{"formula": "monoclinic zirconia", "case": "substitutional samarium on the zirconium site", "xc": "r2SCAN with HSE06 band edges", "number of unpaired electrons outside 4f shells in charge state +1": 0.00, "number of unpaired electrons outside 4f shells in charge state 0": 1, "number of unpaired electrons outside 4f shells in charge state -1": 0.00}
{"formula": "tetragonal ErBi2O4Cl", "sg": "P4/mmm, no. 123", "case": "erbium vacancy", "xc": "r2SCAN with HSE06 band edges", "remark": "further charges may be stable", "number of unpaired electrons outside 4f shells in charge state +3": 0.00, "number of unpaired electrons outside 4f shells in charge state +1": 2, "number of unpaired electrons outside 4f shells in charge state -2": 1, "number of unpaired electrons outside 4f shells in charge state -3": 0.00}
{"formula": "monoclinic RbTmP4O12", "sg": "P21/c, no. 14", "case": "antisite thulium on the rubidium sublattice", "xc": "r2SCAN with HSE06 band edges", "remark": "further charges may be stable", "number of unpaired electrons outside 4f shells in charge state +2": 0.00, "number of unpaired electrons outside 4f shells in charge state +1": 1, "number of unpaired electrons outside 4f shells in charge state 0": 0.00}
{"formula": "ilmenite-type calcium stannate", "case": "substitutional promethium on the calcium site", "xc": "r2SCAN with HSE06 band edges", "remark": "further charges may be stable", "number of unpaired electrons outside 4f shells in charge state +1": 0.00, "number of unpaired electrons outside 4f shells in charge state 0": 1}
{"formula": "tetragonal silver gallium aluminum telluride Ag2GaAlTe4", "sg": "I-4, no. 82", "case": "substitutional thulium on the silver site, 2a (0, 0, 0)", "xc": "r2SCAN+rVV10 with HSE06 band edges", "remark": "further charges may be stable", "number of unpaired electrons outside 4f shells in charge state +2": 0.00, "number of unpaired electrons outside 4f shells in charge state +1": 1, "number of unpaired electrons outside 4f shells in charge state 0": 0.00}
{"formula": "orthorhombic K3ErSi3O8(OH)2", "sg": "Pnma, no. 62", "case": "antisite potassium on the erbium sublattice", "xc": "r2SCAN with HSE06 band edges", "remark": "further charges may be stable", "number of unpaired electrons outside 4f shells in charge state -1": 1, "number of unpaired electrons outside 4f shells in charge state -2": 0.00}
{"formula": "CaSi(BO3)2", "sg": "R-3", "case": "Ho on Ca's site", "xc": "r2SCAN with HSE06 band edges", "number of unpaired electrons outside 4f shells in charge state +1": 0.00, "number of unpaired electrons outside 4f shells in charge state 0": 1, "number of unpaired electrons outside 4f shells in charge state -1": 0.00, "number of unpaired electrons outside 4f shells in charge state -2": 1, "number of unpaired electrons outside 4f shells in charge state -3": 0.00}
{"formula": "triclinic DyPSe3S", "sg": "P-1, no. 2", "case": "substitutional magnesium on the dysprosium site", "xc": "r2SCAN+rVV10 with HSE06 band edges", "remark": "further charges may be stable", "number of unpaired electrons outside 4f shells in charge state 0": 1, "number of unpaired electrons outside 4f shells in charge state -1": 0.00}
{"formula": "tetragonal silver copper tantalum selenide AgCu2TaSe4", "sg": "P-42m, no. 111", "case": "substitutional samarium on the silver site", "xc": "r2SCAN+rVV10 with HSE06 band edges", "number of unpaired electrons outside 4f shells in charge state +2": 0.00, "number of unpaired electrons outside 4f shells in charge state +1": 1, "number of unpaired electrons outside 4f shells in charge state 0": 0.00, "number of unpaired electrons outside 4f shells in charge state -1": 1}
{"formula": "LaTmO3", "sg": "Pnma", "case": "La on Tm's site", "xc": "r2SCAN with HSE06 band edges", "remark": "further charges may be stable", "number of unpaired electrons outside 4f shells in charge state 0": 0.00, "number of unpaired electrons outside 4f shells in charge state -1": 1, "number of unpaired electrons outside 4f shells in charge state -3": 1}
{"formula": "KTbS2", "sg": "R-3m", "case": "Tm on Tb's site", "xc": "r2SCAN+rVV10 with HSE06 band edges", "number of unpaired electrons outside 4f shells in charge state +1": 1, "number of unpaired electrons outside 4f shells in charge state 0": 0.00}
{"formula": "tetragonal sodium zinc phosphide NaZnP", "sg": "P4/nmm, no. 129", "case": "substitutional promethium on the sodium site", "xc": "r2SCAN with HSE06 band edges", "remark": "further charges may be stable", "number of unpaired electrons outside 4f shells in charge state +2": 0.00, "number of unpaired electrons outside 4f shells in charge state +1": 1, "number of unpaired electrons outside 4f shells in charge state 0": 2}